| Crystal | Space group | System | Method | Remark | Result |
|---|---|---|---|---|---|
| amorphous Nb2O5 | - | one triplet O2 molecule, at one cell's bottleneck, in a ring of 8 Nb and 8 O atoms, centred 1.94 Å from the nearest atom of the undisturbed glass, closest contact O to O 2.37 Å | r2SCAN+rVV10 | not checked against measurements; a learned potential made the glass; bonds of the glass change; the search can miss sites where the gas takes an electron or reacts; a lower path may be missing | permeation activation energy EP (maximum along the most favorable pathway through the glass, measured from the free gas) 1.82 eV; zero-point energy correction to the permeation barrier 0.05 eV |
| diamond (carbon) | - | substitutional Se, total magnetization (μB): 1 for q = -1, 0 for q = -2, metastable minimum for q = -1 | HSE | - | (1-/2-) thermodynamic transition level above the valence band edge 4.99 eV; (1-/2-) thermodynamic transition level below the conduction band edge 0.31 eV |
| α-In2Se3-type monolayer AlGaSe3 (Se-Al-Se-Ga-Se, bottom to top) | - | relative to the polar form with its fourfold metal at the bottom, polarity-reversed form, own relaxed lattice | r²SCAN | not checked against measurements | energy relative to the polar phase -335.36 meV per 5-atom cell |
| O vacancy in the near-interface region of amorphous Al2O3 on (001)-oriented bixbyite In2O3 | - | 7.2 Å inside c-In2O3 (bixbyite) from interface #2, site with 4 In neighbours | r²SCAN | one site in one model; the same calculation in HSE06 missed its lab check | spacing of the (q/q−1) and (q+1/q) charge transition levels, U_eff = ε(q/q−1) − ε(q+1/q), at q = +1 0.14 eV |
| amorphous Ga-Zn oxide (Ga:Zn = 5:1) | - | Ga atom (bonded to 4 O and 1 H; to 5 O without the defect; 1.77 Å from the defect) at an O vacancy holding one H (charge +1; as H on metal; the missing O was bonded to 3 Ga; nearest metals Ga at 1.9 Å, Ga at 2.0 Å, Ga at 2.3 Å, Ga at 3.4 Å and Ga at 3.4 Å) | LAK on r2SCAN geometries | such values missed their lab check; a learned potential made the glass | ⁷¹Ga NMR quadrupolar coupling parameter C_Q 7.3 MHz |
| Pca2₁ Hf0.5Zr0.5O2 | - | (011) layer biaxially strained by +3%, one Hf16Zr16O64 quasirandom cell, no configurational averaging | r2SCAN+rVV10 | - | d_mean(Hf), bond length 2.142 Å |
| aqueous conversion of [Ge(C7H4O3)(OH)3]⁻ (trigonal bipyramidal, singlet, ligand bound by 1 carboxyl O and 1 phenolic O) to [Ge(C7H5O3)(OH)4]⁻ (trigonal bipyramidal, singlet, ligand bound by 1 carboxyl O, protonated at phenolic O) | - | balanced by liquid water; ligand, in any protonation state: salicylate | LC-ωPBE-D3(BJ)/SMD//B3LYP-D4 with no outer waters | not checked against measurements | standard Gibbs free energy change at 25 °C 3.3 kJ mol⁻¹ |
| fluorine in-diffusion at the stepped Ir(211) surface | - | 5.5 at./nm² of adsorbed F (4 per simulation cell), surface-to-subsurface migration of the weakest-bound atom between its most stable sites, final depth up to 2.15 Å, others as surface spectators | r2SCAN+rVV10 + harmonic transition-state theory on rescaled rev-vdW-DF2 geometries and vibrations | not checked against measurements; the saddle leads to a state with a displaced host atom | log10 k (k in s⁻¹) at 200 °C -40.3; log10 k (k in s⁻¹) at 300 °C -31.1; log10 k (k in s⁻¹) at 400 °C -24.7 |
| palladium monosilicide (PdSi) | Pnma, No. 62 | free-standing wire, 0.87 nm across and running along [010],, Pd7Si7 per period, 14 atoms in total | PBEsol + non-self-consistent spin-orbit coupling on rescaled r2SCAN geometries | - | N(EF) 0.538 states/(eV atom) |
| Si DB (3 N back-bonds) with P on the Si site, Si3N4 on polar Al0.25Ga0.75N, near-interface | - | a-Si3N4/Al0.25Ga0.75N(000-1) N-face, interface 2, 1.0 Å into the a-Si3N4 | HISS | one site in one model; not checked against measurements | passivation reaction energy (negative if exothermic) exchanging atoms with black P and Si (Fermi level at mid-gap of Al0.25Ga0.75N) 2.13 eV |
| one oxygen atom introduced into the amorphous Ti47N33O20 structure | - | averaged over cells, tunneling neglected | RPBE + harmonic transition-state theory on rescaled r2SCAN geometries and vibrations | not checked against measurements; the glass itself settled at a site, which makes this unsure; a cell of the glass isn't fully settled; the settled glass's own saddles weren't calculated, which makes the barrier unsure; a most stable site has a host atom moved to another place, and a lower one may have been missed; one hop may have a higher saddle; an unconverged hop may be higher; mostly host atoms move at a saddle, so the prefactor is poor; exchange with the host's own atoms wasn't searched, and may be easier; for H in metallic glasses such barriers are mostly above the measured ones; a learned potential made the glass; may be off by several orders of magnitude | common logarithm of the diffusion coefficient D (m² s⁻¹) at 25 °C -51.7; common logarithm of the diffusion coefficient D (m² s⁻¹) at 100 °C -42.7; common logarithm of the diffusion coefficient D (m² s⁻¹) at 400 °C -26.6 |
| gallium nitride (GaN) | - | Al–F complex (Al_Ga–F_i), charge 0, spin 1/2, about Cs symmetry, nucleus: F with 1 Al at 1.72 Å, part of the defect, 2.1 Å from the atom with the most spin | DD-PBE0 on HSE06 geometries | this charge is never the stable one | ¹⁹F isotropic hfc constant 402 MHz; anisotropic hf coupling A_aniso of ¹⁹F (A∥ = A_iso + 2A_aniso) 158 MHz; net unpaired spin inside the atomic Voronoi polyhedron 0.081 electrons |
| gas-phase proton-transfer reaction GeCl4 + PH3 → GeCl3PH2 + HCl | - | - | ωB97M-V//ωB97X-D3(BJ) | - | ΔrH(298 K) 27.3 kJ mol⁻¹; reaction Gibbs energy ΔrG at 100 °C and 1 bar 21.0 kJ mol⁻¹; reaction Gibbs energy ΔrG at 200 °C and 1 bar 19.3 kJ mol⁻¹; reaction Gibbs energy ΔrG at 300 °C and 1 bar 17.5 kJ mol⁻¹; reaction Gibbs energy ΔrG at 400 °C and 1 bar 15.6 kJ mol⁻¹ |
| an extra Ti atom in hydrogenated amorphous silicon carbonitride (SiCN:H) with 39% H | - | charge 0, mean over cells | r²SCAN | the glass is a bond-switching model | Bader charge of titanium (Ti) at the beginning of the diffusion hop 1.79 e; N↑ − N↓ in the initial state of migration 0.5 Bohr magnetons; d_min(Ti–X), X = any atom, migration initial state 1.79 Å; elastic strain energy of the glass network at the start of migration 8.18 eV |
| zinc oxide (ZnO) | - | Ag–N complex (Ag_Zn–N_O), global-minimum configuration found for each charge state | HSE | not checked against measurements | relaxation volume of the defect with charge 0 7.7 Å^3; slope of the defect formation energy versus biaxial strain in the (001) plane (tensile positive) for charge state 0 -95 meV/%; rate of change of the formation energy with uniaxial-stress tensile strain along [100], q = 0, lowest value over orientations -43 meV/%; highest slope of formation energy vs. tensile strain among defect orientations, uniaxial stress along [100], charge 0 -19 meV/% |
| hydroxylated (-111)-oriented monoclinic HfO2 surface with 2.3 × 10¹⁴ terminal and 2.3 × 10¹⁴ bridging OH per cm² | - | band of the symmetric C-H stretch of CH3 bonded to C (one mode per cell) at the reacting site after the step O-H* + Ru(EtCp)(dmpd) → O-Ru(EtCp)* + Hdmpd (dmpd = 2,4-dimethylpentadienyl), slab model with a cell area of 1.3 nm² | rev-vdW-DF2 | the product may have lower forms | average length of the stretching bonds 1.103 Å |